Computed values

DFT (PBEsol) predicts that Sn4As3P (Pm-3m) has a shear modulus (Hill average) of 41.04 GPa, a Young's modulus (Hill average) of 104.2 GPa, an elastic constant C11 of 164.2 GPa, an elastic constant C12 of 31.22 GPa, an elastic constant C44 of 29.40 GPa and a Poisson's ratio (Hill average) of 0.270.

DFT (r2SCAN) gives Ga2SbBi (P-4m2) a shear modulus (Hill average) of 28.07 GPa, a Young's modulus (Hill average) of 70.36 GPa, an elastic constant C11 of 88.82 GPa, an elastic constant C12 of 19.29 GPa, an elastic constant C13 of 34.28 GPa and an elastic constant C33 of 74.72 GPa.

DFT (r2SCAN) predicts that Al₂S₂Se₃ (Cm) (fixed Ga₂Se₃S₂ cell) has a shear modulus (Hill average) of 23.90 GPa, a Young's modulus (Hill average) of 53.32 GPa, a Poisson's ratio (Hill average) of 0.115, a longitudinal speed of sound in a polycrystal of 3.948 km/s and a transverse speed of sound in a polycrystal of 2.604 km/s.

SevenNet-0 (machine-learned potential) predicts that Cs₂F₄O₂Pu (C2/m) has a shear modulus (Hill average) of 8.73 GPa, a Young's modulus (Hill average) of 22.99 GPa, a Poisson's ratio (Hill average) of 0.316, a longitudinal speed of sound in a polycrystal of 2.466 km/s, a transverse speed of sound in a polycrystal of 1.278 km/s and an elastic Debye temperature of 153.6 K.

DFT (PBEsol) gives CuAgSb2N4 (I-4) a shear modulus (Hill average) of 31.44 GPa, a Young's modulus (Hill average) of 87.41 GPa, an elastic constant C11 of 149.8 GPa, an elastic constant C12 of 123.9 GPa, an elastic constant C13 of 119.0 GPa and an elastic constant C33 of 174.2 GPa.

r2SCAN+D3(BJ) gives B₆Sr (Pm-3m) a shear modulus (Hill average) of 122.2 GPa, a Young's modulus (Hill average) of 290.7 GPa, an elastic constant C11 of 442.1 GPa, an elastic constant C12 of 12.86 GPa, an elastic constant C44 of 82.31 GPa and a Poisson's ratio (Hill average) of 0.189.

rev-vdW-DF2 gives Se₂Zr (R-3m) (fixed SnSe₂ cell) a shear modulus (Hill average) of 15.33 GPa, a Young's modulus (Hill average) of 38.66 GPa, an elastic constant C11 of 93.27 GPa, an elastic constant C12 of 16.47 GPa and an elastic constant C13 of 7.91 GPa.

PET-OMat-S (machine-learned potential) predicts that CdMg₅Te₆ (P3m1) has a shear modulus (Hill average) of 9.30 GPa, a Young's modulus (Hill average) of 25.42 GPa, an elastic constant C11 of 47.38 GPa, an elastic constant C12 of 25.15 GPa, an elastic constant C13 of 21.97 GPa and an elastic constant C33 of 51.38 GPa.

MACE-MPA-0 (machine-learned potential) predicts that CaHfO₃ (R-3) has a shear modulus (Hill average) of 56.84 GPa, a Young's modulus (Hill average) of 148.1 GPa, an elastic constant C11 of 238.1 GPa, an elastic constant C12 of 114.5 GPa, an elastic constant C13 of 70.43 GPa and an elastic constant C33 of 169.1 GPa.

Experiment gives CdO (Fm-3m) a Debye temperature of 255 K (NaCl structure, diffraction, neutral-atom scattering factors, X-ray Debye-Waller factors). r2SCAN+rVV10 gives rocksalt CdO a shear modulus (Hill average) of 55.41 GPa, a Young's modulus (Hill average) of 148.5 GPa, a Poisson's ratio (Hill average) of 0.340, a longitudinal speed of sound in a polycrystal of 5.292 km/s, a transverse speed of sound in a polycrystal of 2.604 km/s and an elastic Debye temperature of 369.8 K.

PET-MAD-S 1.6 (machine-learned potential) gives CdY (Pm-3m) a shear modulus (Hill average) of 31.34 GPa, a Young's modulus (Hill average) of 81.02 GPa, an elastic constant C11 of 89.81 GPa, an elastic constant C12 of 52.77 GPa, an elastic constant C44 of 44.57 GPa and a Poisson's ratio (Hill average) of 0.293.

PET-MAD-S 1.6 (machine-learned potential) predicts that Na2AuGaF6 (C2/m) (on the lattice of Ag2AuGaF6) has a shear modulus (Hill average) of 17.97 GPa, a Young's modulus (Hill average) of 44.58 GPa, a Poisson's ratio (Hill average) of 0.240, a longitudinal speed of sound in a polycrystal of 3.220 km/s, a transverse speed of sound in a polycrystal of 1.882 km/s and an elastic Debye temperature of 258.0 K.

DFT (r2SCAN) gives HgCdTe2 (P-4m2) a shear modulus (Hill average) of 13.89 GPa, a Young's modulus (Hill average) of 37.37 GPa, an elastic constant C11 of 63.18 GPa, an elastic constant C12 of 23.15 GPa and an elastic constant C13 of 34.82 GPa.

r2SCAN+D3(BJ) predicts that Cu₂Te (P2₁/c) has a shear modulus (Hill average) of 26.69 GPa, a Young's modulus (Hill average) of 72.01 GPa, an energy relative to the C2/m structure of 53.42 meV/atom, a Poisson's ratio (Hill average) of 0.349, a longitudinal speed of sound in a polycrystal of 3.753 km/s and a transverse speed of sound in a polycrystal of 1.807 km/s.

PET-OMAD-S (machine-learned potential) predicts that Ta2ZnC (R-3m) has a shear modulus (Hill average) of 99.92 GPa, a Young's modulus (Hill average) of 253.4 GPa, an elastic constant C11 of 339.1 GPa, an elastic constant C12 of 93.98 GPa, an elastic constant C13 of 124.2 GPa and an elastic constant C33 of 277.0 GPa.

MACE-MPA-0 (machine-learned potential) predicts that Ba2Ir2Al7Cd (P2/m) has a shear modulus (Hill average) of 22.15 GPa, a Young's modulus (Hill average) of 59.02 GPa, a Poisson's ratio (Hill average) of 0.332, a longitudinal speed of sound in a polycrystal of 3.858 km/s, a transverse speed of sound in a polycrystal of 1.935 km/s and an elastic Debye temperature of 229.0 K.